Simulation summary

crystal, space group, functional, result
Y3RhPt8, R3m, DFT (r2SCAN), mean net atomic charge of Y from Bader analysis 1.83 e; mean net atomic charge of Rh from Bader analysis -0.18 e; mean net atomic charge of Pt from Bader analysis -0.66 e
YCo₄Ge, Cmmm, DFT (r2SCAN), mean net atomic charge of Y from Bader analysis 1.69 e; mean net atomic charge of Co from Bader analysis -0.25 e; mean net atomic charge of Ge from Bader analysis -0.67 e
CdO, P63/mmc, DFT (r2SCAN), mean net atomic charge of Cd from Bader analysis 1.23 e; mean net atomic charge of O from Bader analysis -1.23 e
C19H15N3OS, P21, r2SCAN+rVV10, mean net atomic charge of C from Bader analysis 0.21 e; mean net atomic charge of H from Bader analysis 0.07 e; mean net atomic charge of O from Bader analysis -1.19 e; mean net atomic charge of N from Bader analysis -1.35 e; mean net atomic charge of S from Bader analysis 0.19 e
K₂LiAgF₆, Fm3̄m, DFT (r2SCAN), mean net atomic charge of K from Bader analysis 0.90 e; mean net atomic charge of Li from Bader analysis 0.92 e; mean net atomic charge of Ag from Bader analysis 1.56 e; mean net atomic charge of F from Bader analysis -0.71 e
Sc3TiIn4, P4/mmm, DFT (r2SCAN), mean net atomic charge of Sc from Bader analysis 1.22 e; mean net atomic charge of Ti from Bader analysis 0.95 e; mean net atomic charge of In from Bader analysis -1.15 e
Sc₄IrCu₃, P4/mmm, DFT (r2SCAN), mean net atomic charge of Sc from Bader analysis 1.53 e; mean net atomic charge of Ir from Bader analysis -2.32 e; mean net atomic charge of Cu from Bader analysis -1.27 e
SrSe₃, P2₁, r2SCAN+rVV10, mean net atomic charge of Sr from Bader analysis 1.50 e; mean net atomic charge of Se from Bader analysis -0.50 e
α-barium fluorozirconate, -, DFT (r2SCAN), mean net atomic charge of Ba from Bader analysis 1.78 e; mean net atomic charge of Zr from Bader analysis 2.87 e; mean net atomic charge of F from Bader analysis -0.77 e
Ba₂Pd₃As₂, P2₁/c, r2SCAN+rVV10, mean net atomic charge of Ba from Bader analysis 1.30 e; mean net atomic charge of Pd from Bader analysis -0.52 e; mean net atomic charge of As from Bader analysis -0.52 e
Y5Co2Ag, I4/mcm, DFT (r2SCAN), mean net atomic charge of Y from Bader analysis 1.27 e; mean net atomic charge of Co from Bader analysis -2.18 e; mean net atomic charge of Ag from Bader analysis -1.98 e
Y₃Zn₈Ga₃, Immm, DFT (r2SCAN), mean net atomic charge of Y from Bader analysis 1.64 e; mean net atomic charge of Zn from Bader analysis -0.45 e; mean net atomic charge of Ga from Bader analysis -0.45 e
TaNi4Ir, F-43m, DFT (r2SCAN), mean net atomic charge of Ta from Bader analysis 1.59 e; mean net atomic charge of Ni from Bader analysis -0.18 e; mean net atomic charge of Ir from Bader analysis -0.87 e
U3Ta2NbC6, C2/m, DFT (r2SCAN), mean net atomic charge of U from Bader analysis 1.70 e; mean net atomic charge of Ta from Bader analysis 2.00 e; mean net atomic charge of Nb from Bader analysis 1.83 e; mean net atomic charge of C from Bader analysis -1.82 e
Cs₄SrH₆, R3̄c, r2SCAN+rVV10, mean net atomic charge of Cs from Bader analysis 0.76 e; mean net atomic charge of Sr from Bader analysis 1.49 e; mean net atomic charge of H from Bader analysis -0.76 e
C₄H₆I₂S₃, P2₁/c, r2SCAN+rVV10, mean net atomic charge of C from Bader analysis -0.22 e; mean net atomic charge of H from Bader analysis 0.07 e; mean net atomic charge of S from Bader analysis 0.23 e; mean net atomic charge of I from Bader analysis -0.12 e